Simulation summary

Calculations on neutral V$_\text{Ta}$ in monoclinic TiTa$_2$Nb$_6$ (C2/m) (vs. pure elements, 36 atoms/cell) with r²SCAN+SOC (remark: doubtful: it includes the strain energy of another functional's geometry) yield a formation energy of 2.92 eV. With SevenNet-l3i5 (machine-learned potential), we obtain for neutral V$_\text{As}$ (site 2 of 5) in monoclinic Ga$_6$Al$_2$P$_3$As$_5$ (Pm) (vs. pure elements, 32 atoms/cell) a formation energy of 3.14 eV. With r2SCAN, we obtain for neutral Si$_\text{Ge}$ (site 1 of 4) in triclinic GeSiC (P1) (vs. pure elements, 48 atoms/cell) a formation energy of -0.26 eV. Calculations on neutral Zr$_\text{Sn}$ (6-fold site) in trigonal ZrCuSn (P31m) (vs. pure elements, 27 atoms/cell) with PBEsol yield a formation energy of 1.83 eV. With MACE-MPA-0 (machine-learned potential), we obtain for a neutral As-on-Mo antisite (site 1 of 2) in K2Mo3As3 (P-6m2) (32-atom cell, from the pure elements) a formation energy of 0.77 eV. Calculations on a neutral Si vacancy (site 1 of 3) in Si9C (I-4) (30-atom cell, Si-rich) with HSE06 (remark: doubtful: it includes the strain energy of another functional's geometry) yield a formation energy of 3.74 eV. With r2SCAN, we obtain for a neutral Sc vacancy in ScCu2O4 (I41/a) (28-atom cell, from the pure elements) a formation energy of 11.14 eV. Calculations on neutral Cd$_\text{i}$ in monoclinic CdZn$_7$S$_6$Te$_2$ (Cm) (vs. pure elements, 32 atoms/cell) with PBEsol yield a formation energy of 2.77 eV. With PBEsol, we obtain for a neutral F interstitial in Rb2OsF2Cl4 (C2/m) (36-atom cell, from the pure elements) a formation energy of -1.00 eV. Calculations on neutral Hf$_\text{Ti}$ (next to 4 C and 2 N) in orthorhombic TiHfCN (Pmm2) (vs. pure elements, 32 atoms/cell) with r2SCAN yield a formation energy of -0.20 eV. Calculations on a neutral Ta-on-Hf antisite (next to 6 Te) in Hf2TaSe3Te3 (P3m1) (36-atom cell, from the pure elements) with HSE06+D3(BJ) (remark: doubtful: it includes the strain energy of another functional's geometry) yield a formation energy of 1.78 eV. Calculations on neutral V$_\text{Ir}$ (next to 8 Ir and 4 Rh) in tetragonal Ir$_3$Rh$_2$ (I4/mmm) (Rh-rich case, periodic cell with 25 atoms) with HSE06 (remark: doubtful: it includes the strain energy of another functional's geometry) yield a formation energy of 1.90 eV. With mBEEF, we obtain for neutral V$_\text{Zr}$ (site 5 of 5) in tetragonal ScZr$_{12}$Al$_3$ (P4/mmm) (vs. pure elements, 32 atoms/cell) (remark: doubtful: it includes the strain energy of another functional's geometry) a formation energy of 2.38 eV. Calculations on a neutral C interstitial in RuCu2Al3 (P4/mmm) (24-atom cell, from the pure elements) with PET-MAD-S 1.6 (machine-learned potential) (remark: doubtful) yield a formation energy of 2.70 eV. With r²SCAN+D3(BJ), we obtain for neutral S$_\text{Au}$ in orthorhombic AuHS (Aem2) (vs. pure elements, 48 atoms/cell) a formation energy of 1.44 eV. Calculations on neutral V$_\text{Cd}$ (site 1 of 2) in rhombohedral Cd$_2$Zn$_5$Te$_7$ (R3m) (vs. pure elements, 42 atoms/cell) with PBEsol yield a formation energy of 1.94 eV.